Crystal  Case  Theory  Remark  Result
silanol-terminated SiO2 (α-cristobalite, (101) face) with 4.9 single ≡Si–OH sites per nm²  C atom (in C7H14HfN3; bonded to 3 H and N; one of 2 alike) of the adsorbed product of the step O-Hf(C5H5)(NMe2)2* + N2H4 → O-Hf(C5H5)(NMe2)(NHNH2)* + HNMe2 (earlier: HfCp(NMe2)3 binds at O-H and loses NMe2 as HNMe2), adsorbed at a surface density of 0.61 × 10¹⁴ per cm²  r²SCAN on r²SCAN+rVV10 geometries  the product may have lower forms  ground-state Bader charge of C 0.34 e; Bader charge on core-ionised C, counting the hole's positive charge -0.78 e; Bader electrons gained by the adsorbate upon core-hole creation (overestimates the charge transfer) 0.09
clean Pt(111)  C atom (in CO; bonded to O, and to 3 Pt of the surface) of the adsorbed product of the step Ni(CO)4 → Ni(CO)3* + CO*, adsorbed at a surface density of 0.94 × 10¹⁴ per cm²  r²SCAN on r²SCAN+rVV10 geometries  the program warned about the relaxation's electronic state; the product may have lower forms  ground-state Bader charge of C 0.89 e; Bader charge on core-ionised C, counting the hole's positive charge 0.14 e; Bader electrons gained by the adsorbate upon core-hole creation (overestimates the charge transfer) 1.20
4H-SiC  O_{i}-Al_{Si} pair, 4H polytype, charge +1, on the Si site with 4 C at 1.88 to 1.89 Å and the C site with 4 Si at 1.88 to 1.90 Å, atom: C with 1 O at 1.34 Å and 2 Si at 1.84 Å, 1.3 Å from the defect  r2SCAN  -  ground-state Bader charge of C -0.58 e
bare bixbyite In2O3(111)  C atom (in CHO2; bonded to H and 2 O) of reacted HCOOH (split into CHO2 (on In) and H (on O)), coverage 0.56 per nm²  r²SCAN on r²SCAN+rVV10 geometries  other products may be lower; less sure, as electrons probably drifted into a level that the hole pulls down  Bader charge on core-ionised C, counting the hole's positive charge 0.49 e; Bader electrons gained by the adsorbate upon core-hole creation (overestimates the charge transfer) 0.31